Calculated properties

Formula & System & Method & Remark & Maximum cumulative energy rise as the domain wall passes the defect, easier direction [eV] & E$_{a}$ for domain-wall motion past the defect (overall, hard direction) [eV] \\
\hline
W in place of Ti at the head-to-tail 90° domain wall on (101) in tetragonal PbTiO3 & charge +2, defect at (0.5, 0.5, 0.5) of the non-polar parent's cell, one defect per 89 Å² of wall & PBEsol on r2SCAN+rVV10 geometries & not checked against measurements; the periodic cell distorts the wall's potential step; uncorrected for its images' field, which can attract the wall; a lower bound & 0.152 & 0.238 \\